Calculated properties

We ran rev-vdW-DF2 on the surface reaction Si2H6(ad) → SiH3SiH2(ad) + H(ad) on the Si termination of C54-TiSi2(111) in the presence of 8.8 preadsorbed Br atoms per nm² (A = 1.36 nm²) (remark: this method missed its lab check on clean surfaces' barriers; the layer has a lower arrangement that the search missed; the surface itself rearranges; the search may have missed a lower arrangement of the layer; may include a further rebuilding of the surface; the layer is metastable; it binds differently on the clean surface) and found that its TS energy shift, covered minus clean surface, gas-referenced is 1.62 eV.
We ran LDA on Sc-doped wurtzite AlN with Sc on 25% of cation sites ((0001) thin film under +3% biaxial strain, one quasirandom Al36Sc12N48 supercell) (remark: the same calculation in r2SCAN+rVV10 missed its lab check) and found that its k_t² is 40.0 %.
We ran r²SCAN on an O vacancy near the interface of amorphous Al2O3 on bixbyite In2O3(001) (0.1 Å into the bixbyite In2O3 from interface 2, total charge 0, reaction: the O vacancy + H2 → 2 H on its cations) (remark: one path at one site in one model; may include a change elsewhere in the stack; not checked against measurements) and found that its energy of the initial state with respect to the neutral site plus free H2 is 0.93 eV and its energy of the final state with respect to the neutral site plus free H2 is 0.19 eV.
We ran rev-vdW-DF2 on SiH(NMe2)3 adsorbed on Ru(0001), with a quarter layer of O in hcp hollows (2×2) (coverage 0.99 per nm², reacted: split into SiC6H18N3 (on O) and H (on Ru), 1 Si-H bond opened) (remark: not checked against measurements; other products may be lower) and found that its reaction energy for chemisorption from the gas, with reaction at the surface (negative = exothermic) is -2.61 eV.
When interstitial O2 in a-InGaZnO with In:Ga:Zn = 3:1:1 (site bordering a void, geometry at charge 0: spin-triplet O2, both O atoms without metal bonds) is calculated with HSE (remark: a learned potential made the glass; not checked against measurements, and a related check on crystals missed; one site in one model), the E_c − ε(0/2-) is 0.39 eV, the E_c − ε(0/-) is 0.68 eV and the E_c − ε(-/2-) is 0.11 eV.
When La/Al co-doped Hf0.5Zr0.5O2 (3.12/3.12 cat.%, antipolar o-phase, Pbca) with 1.56% of its O sites vacant for charge balance (zero external stress, random alloy modelled by one Hf15Zr15LaAlO63 SQS) is calculated with r2SCAN+rVV10, the volume/cation is 33.27 Å³.
We ran rev-vdW-DF2//r2SCAN+rVV10 on the etch step (*O)3Ge(OH) + HF(g) + H2O(g) → (*O)3GeF + H2O(g) + H2O(g) (HF replacing OH, with H2O as the proton's relay; Ge in place of the reacting Si atom) on (101) surface of α-cristobalite SiO2 with a single-silanol density of 4.9 nm⁻² (in-plane cell area of 1.63 nm²) (remark: not checked against measurements) and found that its energy change on co-adsorbing the two unreacted molecules (negative means bound) is -1.27 eV, its ΔE (separated reactants → separated products) is -0.07 eV, its relative energy of the adsorbed product state (separated reactants = 0) is -1.10 eV and its ΔE_des for removal of both gas-phase products is 1.03 eV.
We ran r2SCAN+rVV10 on an Al_{Mo} center in molybdenite (MoS2) (P6_3/mmc) and found that its Bader charge of the Al atom in charge state -2 is 2.39 e and its Bader charge of the Al atom in charge state -3 is 2.39 e.
We ran r²SCAN on B substituting for Si at the Σ5 (310)[001] symmetric tilt grain boundary in fluorite CoSi2 (one solute atom per 0.89 nm²) (remark: not checked against measurements; the host has moments that may be an artifact; the fracture surfaces are metastable) and found that its Rice-Wang change in work of separation per solute atom, solute left in its as-cleaved position (negative if embrittling) is 1.14 eV, its ΔW_sep (solute at its as-cleaved surface site) is 0.20 J m⁻² and its surface segregation energy from a substitutional site in bulk CoSi2, solute left at its as-cleaved site (negative if bound) is -0.85 eV.
We ran r2SCAN+rVV10//rev-vdW-DF2 on splitting of chemisorbed CH3C(CH3)NH into adsorbed CH3C(CH3)N and a hydrogen adatom on Si-terminated Mo3Si(110) (remark: not checked against measurements) and found that its reaction energy at infinite separation of the adsorbed species is -0.01 eV.
When the transition structure for formation of Ir(C2H5)F5 and Zn(C2H5)F via gas-phase ligand exchange of IrF6 with Zn(C2H5)2 (quartet path, step 2 of 2) is calculated with ωB97X-D3(BJ), the unsigned imaginary frequency ν_i is 210 cm^-1, the length of the additional F-Zn bond between the two reactants is 2.09 Å, the MBO(F–Zn) for the additional bond between reactants 1 and 2 is 0.24, the Hirshfeld partial charge summed over the first reactant's atoms is -0.50 e and the spin density summed over the first reactant's atoms is 2.31.
When an isolated system of one neutral sodium atom and one neutral zinc atom (lowest potential curve found, separated-atom asymptote set to zero) is calculated with scalar-relativistic Hartree-Fock (remark: not checked against measurements), the pair potential V(r) at r = 1.6 Å is 6.519 eV, the pair potential V(r) at r = 1.8 Å is 3.886 eV, the pair potential V(r) at r = 2 Å is 2.353 eV, the pair potential V(r) at r = 2.2 Å is 1.416 eV, the pair potential V(r) at r = 2.4 Å is 0.843 eV and the pair potential V(r) at r = 2.6 Å is 0.499 eV.